Simulation summary

compound; system; functional; remark; average tilt of the tails away from the perpendicular to the surface [deg]
bare Rh(111) substrate; ordered monolayer of the alkyne C8H6 (R-C≡CH → RCC* + ½ H2, R = phenyl), 4.6 molecules/nm², 2 per cell; rev-vdW-DF2; "this kind of calculation missed its lab check; such tilts were far too large"; 17.5
bare tetragonal SrTiO3(001), TiO2-ended; ordered monolayer of the sulfonic acid C4H10O3S (R-SO3H → RSO3* + H*, R = butyl, H* on a surface anion), 2.2 molecules per nm², 2 per cell; rev-vdW-DF2; "this kind of calculation missed its lab check; such tilts were far too large"; 72.5
bare MgO(100) surface; ordered monolayer of the phosphonic acid C12H27O3P (R-PO(OH)2 → RPO3H* + H*, R = dodecyl, H* on a surface anion), 4.55 molecules/nm², 2 per cell; rev-vdW-DF2; "this kind of calculation missed its lab check; such tilts were far too large; protons moved, so the layer isn't quite the equation's product; the molecules pull a cation off the surface, and may etch it"; 39
bare α-Al2O3(1-102); ordered monolayer of the phosphonic acid C10H6F17O3P (R-PO(OH)2 → RPO3H* + H*, R = 1H,1H,2H,2H-perfluorodecyl, H* on a surface anion), 3.08 molecules per nm², 3 per cell; rev-vdW-DF2; "this kind of calculation missed its lab check; such tilts were far too large; protons moved, so the layer isn't quite the equation's product"; 38
bare TiO₂(110) in the rutile structure; ordered monolayer of the carboxylic acid C12H24O3 (R-COOH → RCOO* + H*, R = 11-hydroxyundecyl, H* on a surface anion), 5.23 molecules/nm², 2 per cell; rev-vdW-DF2; "this kind of calculation missed its lab check; sensitive to the slab's thickness; such tilts were far too large; not every molecule is bonded to the surface; protons moved, so the layer isn't quite the equation's product"; 28
ZrO₂(1̄11) (monoclinic), hydroxylated, 4.5 bridging OH·nm⁻²; ordered monolayer of the silanetriol C4H12O3Si (O-H* + R-Si(OH)3 → O-Si(OH)2R* + H2O, R = butyl), 4.51 molecules/nm², 2 per cell; rev-vdW-DF2; "this kind of calculation missed its lab check; such tilts were far too large; the silanes aren't cross-linked; includes a rearrangement of the surface"; 20
bare Mo(110) substrate; ordered monolayer of the carboxylic acid C12H22O2 (R-COOH → RCOO* + ½ H2, R = undec-10-enyl), 4.09 molecules/nm², 2 per cell; rev-vdW-DF2; "this kind of calculation missed its lab check; such tilts were far too large; a carboxylate has bent over, and binds through its carbon too"; 45
bare GaN(101̄0) surface; ordered monolayer of the alcohol C4H10O (R-OH → RO* + H*, R = butyl, H* on a surface anion), 2.43 molecules/nm², 2 per cell; rev-vdW-DF2; "this kind of calculation missed its lab check; such tilts were far too large"; 87.5